Calculated properties

ωB97M-V//ωB97X-D3(BJ) predicts that gaseous CuCp⁺ (cation of: (cyclopentadienyl)copper) has a ground-state spin multiplicity of 2.
PBEsol gives LuRuGe in Pnma (r2SCAN structure, axes b < a < c) a mean Fermi velocity of 3.08 ×10⁵ m/s.